First-principles data

## Si dangling bond (backed by two O and one Si) with added OH near the interface of SiO2 on Si(111), at a depth of 1.4 Å in amorphous SiO2 from interface 1
r2SCAN results
remark: one site in one model; shallow levels aren't counted; a lower structure may be missing
equilibrium charge state for any Fermi level position in the Si gap: 0.00 e